[DD-PBE0 on HSE06 geometries] ZrSiO4 [I4_1/amd, #141], N-Al pair (N_O–Al_Si), charge +3, spin 1/2, about C1 symmetry, nucleus: N with 1 O at 1.16 Å, part of the defect and with the most spin: isotropic ¹⁴N hyperfine coupling a = 20.4 MHz, axial ¹⁴N hyperfine coupling b (A∥ = a + 2b) = 42.2 MHz, quadrupole coupling eQVzz/h of ¹⁴N = 7.44 MHz, net spin on the atom (in its Voronoi cell) = 0.707 electrons
[optB88-vdW//rev-vdW-DF2] the reaction Si3H8* → SiH3SiH2SiH2* + H* on Si-terminated MnP-type RhSi(011) (axes b < a < c) precovered with 4.4 PF3 per nm², 1.58 nm² cell (remark: the same calculation in rev-vdW-DF2 missed its lab check on clean surfaces' barriers; the saddle has no imaginary mode on a rigid slab; any barrier to entering the layer is left out): energy of the transition state relative to the gas-phase reactant = -0.41 eV
[PBEsol ΔSCF on r2SCAN+rVV10 geometries] bare Ta(110), Ge atom (in GeH; bonded to H, and to 4 Ta of the surface) of reacted GeH4 (split into GeH (on Ta) and 3 × H (on Ta)), coverage 0.81 per nm² (remark: not checked against measurements; a 3p hole stands in for the 3d one; other products may be lower): core-level Ge 3d5/2 binding-energy shift (relative to Ge bonded to 4 H in gaseous GeH4, after adding the adsorbate-free surface's work function) = -3.70 eV
[PBEsol] CaTiO3 (perovskite, 8 f.u. cell, 4 Sr in place of Ca, 4 Hf in place of Ti), single stress-free SQS cell, P1, axes apc ≤ bpc ≤ cpc (remark: not checked against measurements; the perovskite cell's tilts and polarity may come from its cation order): largest deviation of a cell angle from 90° = 0.1 degrees
[HSE06 on r2SCAN geometries] amorphous indium-gallium oxide (3:1 In:Ga), In atom (bonded to 6 O; 3.15 Å from the defect) at interstitial H (charge +1; as a hydroxyl; nearest metals In at 2.4 Å, In at 2.4 Å, In at 2.8 Å, In at 2.9 Å and In at 2.9 Å) (remark: such values missed their lab check, which had only other elements; a learned potential made the glass): quadrupole coupling C_Q of ¹¹⁵In = -296 MHz
[r2SCAN+rVV10] individual iron adatom on the surface of monolayer 1T-PtSe2 (remark: may depend on the cell and k-mesh): distance to the nearest Se atom (at its lowest site) = 2.42 Å, height above the clean surface's outermost atom (at its lowest site) = 1.27 Å, Bader charge (at its lowest site) = 0.65 e, magnitude of its Hirshfeld spin moment (at its lowest site) = 3.15 μB
[optB88-vdW on rev-vdW-DF2 geometries] pristine (001) facet of monoclinic-phase WO3, ordered monolayer of the phosphonic acid C6H2F5O3P (R-PO(OH)2 → RPO3H* + H*, R = pentafluorophenyl, H* on a surface anion), Γ = 3.69 molecules nm⁻², 2/cell (remark: this kind of calculation missed its lab check; such changes were mostly too negative; protons moved, so the layer isn't quite the equation's product): change in work function on coating (the step in the vacuum level, with no band bending) = -0.55 eV
[r2SCAN] interfacial N dangling bond backed by two Ga and one Al, with H added, in Si3N4 on the polar faces of Al0.25Ga0.75N, d = 1.1 Å into Al0.25Ga0.75N, interface 2: N-polar Al0.25Ga0.75N(000-1)/Si3N4 (remark: one site in one model; shallow levels aren't counted; a lower structure may be missing): stable charge across the gap of Al0.25Ga0.75N = 0.00 e